Computed values

At the r2SCAN level, NiAs-type FeS in P63/mmc shows a largest atomic moment of 3.25 μB, a magnetisation of 0.00 T, a size of the spin polarisation at Fermi level of 0.0 % and a lead of parallel spins over the best other order of -141 meV per magnetic atom. In experiments on it, the ordered moment is 4 μB (NiAs type, for Fe).
According to PBEsol, MgNi4Cu in F-43m has a volume of 11.9 Å³ per atom.
At the HSE06 level, Ca₇Sb₂Si₂ in R-3m shows a computed least direct gap of 1.36 eV.
At the r2SCAN+D4 level, Br₆F₆GeS₂ in P-3 shows a magnetic moment of 0.00 μB per atom.
At the r2SCAN+rVV10 level, Ba₂BrSb in R-3m shows a density of 4.76 g/cm³, an energy above competing phases of 12 meV/atom and a cohesive energy of 3.98 eV/atom.
At the r2SCAN level, CrH₄Na in P2₁ shows a density of 2.49 g/cm³, an energy above competing phases of 36 meV/atom and a cohesive energy of 2.43 eV/atom.
At the r2SCAN+rVV10 level, Cs₅Pb₈Pd₂ in Cmmm shows a magnetic moment of 0.00 μB per atom.
At the r2SCAN+U level, KMnO₄V in R-3 shows a formation energy of -2.36 eV per atom.
According to optB86b-vdW, K₂PdS₂ in Immm has a magnetic moment of 0.00 μB per atom.
According to PBE, Pd₉Te₈ in Fm-3m has a computed band gap of 0.00 eV.
At the r2SCAN+rVV10 level, MoNaO₆V in Cm shows a density of 3.90 g/cm³ and a cohesive energy of 5.58 eV/atom.
At the r2SCAN level, Na₂PRu in P4/nmm shows a bulk modulus of 31 GPa.